Q: What does HSE06 on r2SCAN geometries give for a Ga atom (bonded to 5 O at 1.85 to 2.07 Å) in amorphous In-Ga-Zn oxide (In:Ga:Zn = 2:2:1) (defect-free, quenched sample 3) (remark: such values missed their lab check; a learned potential made the glass)?
A: The ⁷¹Ga quadrupolar coupling constant C_Q is -15.7 MHz.

Task: estimate the HISS result for F_i in amorphous InGaZnO4 generated with a cooling rate of 3 K/ps (at a site where it rests at charge -1 as a fluoride ion, with F bonded to Ga at 1.94 Å, In at 2.17 Å, Fermi level at the conduction band minimum, against ½F2) (remark: a learned potential made the glass; not checked against measurements; one site in one model; includes a lasting rearrangement of the glass).
Answer: ΔEf (charge -1) -3.80 eV